Computed values

Q: What does binary-encounter-Bethe (BEB) theory on Hartree-Fock orbitals with an ωB97M-V threshold give for gaseous Cr(C6H6) (name: (benzene)chromium) (remark: not checked against measurements)?
A: The σ_max (total electron-impact ionization) is 16.8 Å² and the electron energy at the ionization cross section maximum is 72 eV.

Task: estimate the binary-encounter-Bethe (BEB) theory on G0W0 levels//ωB97X-D3(BJ) result for gaseous InMe2(CF3) (name: dimethyl(trifluoromethyl)indium) (remark: this method missed its lab check).
Answer: σ_max (total electron-impact ionization) 15.6 Å²

Q: What does binary-encounter-Bethe (BEB) theory on G0W0 levels//ωB97X-D3(BJ) give for gaseous In(AsH3) (name: (arsine)indium) (remark: this method missed its lab check)?
A: The σ_max (total electron-impact ionization) is 11.4 Å².

Q: What does binary-encounter-Bethe (BEB) theory on G0W0 levels//ωB97X-D3(BJ) give for gaseous ZrBr4 (name: zirconium tetrabromide) (remark: not checked against measurements)?
A: The σ_max (total electron-impact ionization) is 20.9 Å² and the electron energy at the ionization cross section maximum is 62 eV.

Task: estimate the binary-encounter-Bethe (BEB) theory on G0W0 levels//ωB97X-D3(BJ) result for gaseous CF3O (name: trifluoromethoxy radical) (remark: this method missed its lab check).
Answer: σ_max (total electron-impact ionization) 6.23 Å²

Task: estimate the binary-encounter-Bethe (BEB) theory on G0W0 levels//ωB97X-D3(BJ) result for gaseous Ta(SiH3)Cl4 (name: tetrachloro(silyl)tantalum) (remark: not checked against measurements).
Answer: σ_max (total electron-impact ionization) 22.8 Å² and electron energy at the ionization cross section maximum 66 eV

Q: What does binary-encounter-Bethe (BEB) theory on Hartree-Fock orbitals with an ωB97M-V threshold give for gaseous La(NH2)(OEt)2 (name: amidodiethoxolanthanum) (remark: not checked against measurements)?
A: The σ_max (total electron-impact ionization) is 22.0 Å² and the electron energy at the ionization cross section maximum is 79 eV.

Q: What does binary-encounter-Bethe (BEB) theory on Hartree-Fock orbitals with an ωB97M-V threshold give for gaseous InMe(OAc) (name: (acetato)(methyl)indium) (remark: this method missed its lab check)?
A: The σ_max (total electron-impact ionization) is 13.6 Å².